First-principles data

| Formula | Symmetry | Case | Method | Remark | Result | expt. |
|---|---|---|---|---|---|---|
| CsLiCdS2 | #119 | - | PET-OMat-S (machine-learned potential) | - | G_VRH 12.99 GPa; VRH-averaged elastic modulus E 32.98 GPa; second-order elastic constant C11 54.94 GPa; second-order elastic constant C12 9.69 GPa; second-order elastic constant C13 13.38 GPa; second-order elastic constant C33 35.21 GPa | - |
| InAlB2Sb3P | #25 | - | PET-MAD-S 1.6 (machine-learned potential) | - | G_VRH 36.02 GPa; VRH-averaged elastic modulus E 92.37 GPa; largest normal-mode wavenumber at the simulation cell's Brillouin-zone center 566.5 1/cm; formation energy referenced to the Pmm2 phases of InAlB2P4 and InAlB2Sb4 33.72 meV atom⁻¹; Poisson's ratio from the Hill-averaged bulk and shear moduli 0.282; HV (empirical estimate) 5.440 GPa | - |
| CdHg4Se2Te3 | #119 | - | PBEsol | - | G_VRH 13.50 GPa; VRH-averaged elastic modulus E 36.82 GPa; second-order elastic constant C11 69.56 GPa; second-order elastic constant C12 27.30 GPa; second-order elastic constant C13 39.52 GPa; second-order elastic constant C33 53.48 GPa | - |
| LaNiRuSn2 | #119 | - | MACE-MPA-0 (machine-learned potential) | - | G_VRH 18.05 GPa; VRH-averaged elastic modulus E 50.80 GPa; second-order elastic constant C11 95.07 GPa; second-order elastic constant C12 84.65 GPa; second-order elastic constant C13 89.52 GPa; second-order elastic constant C33 118.3 GPa | - |
| Pt2NiSi6 | #164 | - | SevenNet-l3i5 (machine-learned potential) | - | G_VRH 14.99 GPa; VRH-averaged elastic modulus E 43.42 GPa; second-order elastic constant C11 159.8 GPa; second-order elastic constant C12 115.0 GPa; second-order elastic constant C13 133.8 GPa; second-order elastic constant C33 178.4 GPa | - |
| Ca4AsSe2Cl | #139 | - | PET-MAD-S 1.6 (machine-learned potential) | - | G_VRH 31.06 GPa; VRH-averaged elastic modulus E 75.37 GPa; second-order elastic constant C11 107.4 GPa; second-order elastic constant C12 17.54 GPa; second-order elastic constant C13 17.48 GPa; second-order elastic constant C33 78.37 GPa | - |
| Ti2Ta3 | R-3m | - | SevenNet-0 (machine-learned potential) | - | G_VRH 8.80 GPa; VRH-averaged elastic modulus E 25.88 GPa; second-order elastic constant C11 161.5 GPa; second-order elastic constant C12 144.5 GPa; second-order elastic constant C13 143.3 GPa; second-order elastic constant C33 167.6 GPa | - |
| Ba2SrTiSn2O9 | P-3m1 | - | PBEsol | - | G_VRH 99.96 GPa; VRH-averaged elastic modulus E 248.9 GPa; second-order elastic constant C11 296.7 GPa; second-order elastic constant C12 96.26 GPa; second-order elastic constant C13 96.64 GPa; second-order elastic constant C33 290.4 GPa | - |
| YSc2InN4 | #47 | - | PET-OMat-S (machine-learned potential) | - | G_VRH 107.4 GPa; VRH-averaged elastic modulus E 266.2 GPa; Poisson's ratio from the Hill-averaged bulk and shear moduli 0.239; isotropic aggregate VP 7.421 km/s; transverse sound velocity vt of the polycrystalline aggregate 4.344 km/s; Debye temperature from elastic wave velocities 613.9 K | - |
| CsOsF6 | #166 | - | HISS | - | G_VRH 5.51 GPa; VRH-averaged elastic modulus E 14.31 GPa; second-order elastic constant C11 23.47 GPa; second-order elastic constant C12 9.38 GPa; second-order elastic constant C13 5.43 GPa; second-order elastic constant C33 20.16 GPa | - |
| Cu2AlGaI8 | #5 | - | Hartree-Fock | - | G_VRH 2.88 GPa; VRH-averaged elastic modulus E 6.87 GPa; largest normal-mode wavenumber at the simulation cell's Brillouin-zone center 342.0 1/cm; formation energy referenced to the I-4 phases of CuGaI4 and CuAlI4 -0.002 meV atom⁻¹; Poisson's ratio from the Hill-averaged bulk and shear moduli 0.192; isotropic aggregate VP 1.502 km/s | - |
| HfTa3CN3 | #156 | - | SevenNet-l3i5 (machine-learned potential) | - | G_VRH 130.7 GPa; VRH-averaged elastic modulus E 346.4 GPa; second-order elastic constant C11 499.6 GPa; second-order elastic constant C12 245.7 GPa; second-order elastic constant C13 235.7 GPa; second-order elastic constant C33 534.5 GPa | - |
| Ba2CaSe3 | #164 | - | SevenNet-l3i5 (machine-learned potential) | - | G_VRH 18.62 GPa; VRH-averaged elastic modulus E 47.84 GPa; second-order elastic constant C11 59.67 GPa; second-order elastic constant C12 24.52 GPa; second-order elastic constant C13 26.53 GPa; second-order elastic constant C33 58.46 GPa | - |
| AgNiSn | #131 | - | PET-OMat-S (machine-learned potential) | - | G_VRH 35.30 GPa; VRH-averaged elastic modulus E 94.29 GPa; second-order elastic constant C11 157.2 GPa; second-order elastic constant C12 34.77 GPa; second-order elastic constant C13 82.18 GPa; second-order elastic constant C33 161.4 GPa | - |
| Ti3NbC2N2 | #99 | - | PET-OMAD-S (machine-learned potential) | - | G_VRH 165.8 GPa; VRH-averaged elastic modulus E 410.3 GPa; second-order elastic constant C11 478.2 GPa; second-order elastic constant C12 195.2 GPa; second-order elastic constant C13 109.2 GPa; second-order elastic constant C33 562.2 GPa | - |
| Ta2Nb3C2N3 | #187 | - | MACE-MPA-0 (machine-learned potential) | - | G_VRH 124.1 GPa; VRH-averaged elastic modulus E 332.8 GPa; second-order elastic constant C11 555.0 GPa; second-order elastic constant C12 258.2 GPa; second-order elastic constant C13 206.0 GPa; second-order elastic constant C33 679.6 GPa | - |
| AlAs | - | P = 4.5 GPa | PBEsol | - | G_VRH 39.29 GPa; VRH-averaged elastic modulus E 103.0 GPa; second-order elastic constant C11 124.7 GPa; second-order elastic constant C12 73.88 GPa; second-order elastic constant C44 52.64 GPa | AlAs (F-43m) at ambient pressure: shear modulus 44 GPa, Young's modulus 116 GPa; AlAs (zincblende, F-43m) at ambient pressure: C11 119.9 GPa, C12 57.5 GPa, C44 57 GPa (298 K) |
| Sc2FeCuCo4C2 | I4/mmm | - | SevenNet-l3i5 (machine-learned potential) | - | G_VRH 64.60 GPa; VRH-averaged elastic modulus E 170.5 GPa; largest normal-mode wavenumber at the simulation cell's Brillouin-zone center 626.4 1/cm; Poisson's ratio from the Hill-averaged bulk and shear moduli 0.320; isotropic aggregate VP 5.952 km/s; transverse sound velocity vt of the polycrystalline aggregate 3.066 km/s | - |
| AuMgBi | #166 | - | PET-OMat-S (machine-learned potential) | - | G_VRH 15.60 GPa; VRH-averaged elastic modulus E 43.20 GPa; Poisson's ratio from the Hill-averaged bulk and shear moduli 0.384; isotropic aggregate VP 2.983 km/s; transverse sound velocity vt of the polycrystalline aggregate 1.294 km/s; Debye temperature from elastic wave velocities 147.7 K | - |
| KO2Cl | #15 | - | MACE-MPA-0 (machine-learned potential) | doubtful: the cell is unstable against strain in DFT | G_VRH 5.42 GPa; VRH-averaged elastic modulus E 14.49 GPa; Poisson's ratio from the Hill-averaged bulk and shear moduli 0.337; isotropic aggregate VP 3.267 km/s; transverse sound velocity vt of the polycrystalline aggregate 1.619 km/s; Debye temperature from elastic wave velocities 194.9 K | - |
| Rb2SrO2 | #164 | - | PBEsol | - | G_VRH 6.20 GPa; VRH-averaged elastic modulus E 15.52 GPa; second-order elastic constant C11 57.43 GPa; second-order elastic constant C12 13.03 GPa; second-order elastic constant C13 1.52 GPa | - |
| RbAgSiF6 | #149 | - | PET-MAD-S 1.6 (machine-learned potential) | - | G_VRH 7.34 GPa; VRH-averaged elastic modulus E 20.24 GPa; second-order elastic constant C11 57.61 GPa; second-order elastic constant C12 48.49 GPa; second-order elastic constant C13 16.37 GPa; second-order elastic constant C33 23.23 GPa | - |
| Zn4CdS2Te3 | Cm | - | PBEsol | - | G_VRH 24.27 GPa; VRH-averaged elastic modulus E 63.64 GPa; largest normal-mode wavenumber at the simulation cell's Brillouin-zone center 304.5 1/cm; formation energy referenced to the Imm2 phases of Cd5S2Te3 and Zn5S2Te3 -2.280 meV atom⁻¹; Poisson's ratio from the Hill-averaged bulk and shear moduli 0.311; isotropic aggregate VP 4.051 km/s | - |
| cubic ZrO2 | - | - | PBEsol | - | G_VRH 110.2 GPa; VRH-averaged elastic modulus E 289.0 GPa; energy relative to the P42/nmc phase 20.77 meV atom⁻¹; Poisson's ratio from the Hill-averaged bulk and shear moduli 0.311; isotropic aggregate VP 7.987 km/s | Young's modulus 210 GPa (cubic), Poisson's ratio 0.31 (cubic, 298 K); ZrO2 (monoclinic, P21/c): shear modulus 96 GPa (polycrystal, 298 K); ZrO2 (phase not stated): longitudinal speed of sound 7020 m/s (ceramic, sample density 5.70 g/cm3) |
| Hf2Zr2Al3 | #191 | - | PET-OMat-S (machine-learned potential) | - | G_VRH 68.90 GPa; VRH-averaged elastic modulus E 169.1 GPa; second-order elastic constant C11 202.1 GPa; second-order elastic constant C12 59.50 GPa; second-order elastic constant C13 55.03 GPa; second-order elastic constant C33 187.3 GPa | - |
| Mg4AuAl | #97 | - | EAM (force field) | doubtful: it relaxed to a cell whose proportions differ from the given one's by over 8% | G_VRH 12.40 GPa; VRH-averaged elastic modulus E 34.82 GPa; second-order elastic constant C11 65.00 GPa; second-order elastic constant C12 60.15 GPa; second-order elastic constant C13 48.90 GPa; second-order elastic constant C33 102.5 GPa | - |
| CsTlIn2I4 | #10 | - | PBEsol | - | G_VRH 5.98 GPa; VRH-averaged elastic modulus E 15.92 GPa; Poisson's ratio from the Hill-averaged bulk and shear moduli 0.330; isotropic aggregate VP 2.151 km/s; transverse sound velocity vt of the polycrystalline aggregate 1.083 km/s | - |
| NbCuZn | #63 | - | MACE-MPA-0 (machine-learned potential) | - | G_VRH 48.05 GPa; VRH-averaged elastic modulus E 129.8 GPa; Poisson's ratio from the Hill-averaged bulk and shear moduli 0.350; isotropic aggregate VP 5.044 km/s; transverse sound velocity vt of the polycrystalline aggregate 2.422 km/s; Debye temperature from elastic wave velocities 328.8 K | - |
| Na4AuHCl2 | P2/m | - | PBEsol | - | G_VRH 11.54 GPa; VRH-averaged elastic modulus E 29.54 GPa; Poisson's ratio from the Hill-averaged bulk and shear moduli 0.281; isotropic aggregate VP 3.318 km/s; transverse sound velocity vt of the polycrystalline aggregate 1.833 km/s | - |
| BaGaAlSe4 | #125 | - | PET-OMat-S (machine-learned potential) | - | G_VRH 13.80 GPa; VRH-averaged elastic modulus E 35.17 GPa; second-order elastic constant C11 41.58 GPa; second-order elastic constant C12 16.50 GPa; second-order elastic constant C13 13.24 GPa; second-order elastic constant C33 68.43 GPa | - |
| Al2B3P5 | #44 | - | PET-OMAD-S (machine-learned potential) | - | G_VRH 79.42 GPa; VRH-averaged elastic modulus E 194.7 GPa; Poisson's ratio from the Hill-averaged bulk and shear moduli 0.226; HV (empirical estimate) 11.99 GPa; isotropic aggregate VP 9.034 km/s; transverse sound velocity vt of the polycrystalline aggregate 5.375 km/s | - |
| Sc2RuNi | #123 | - | SevenNet-0 (machine-learned potential) | - | G_VRH 21.66 GPa; VRH-averaged elastic modulus E 61.34 GPa; second-order elastic constant C11 161.7 GPa; second-order elastic constant C12 90.51 GPa; second-order elastic constant C13 107.4 GPa; second-order elastic constant C33 169.6 GPa | - |